First-principles data

Mg₅S₄Te in #119 (+2% biaxial strain in the (001) plane, other dimensions held) was studied in HISS, where its calculated direct band gap equals 3.172 eV.
Within GLLB-SC, MgS₃Zn₂ in #186 is found to have a calculated direct band gap of 4.078 eV.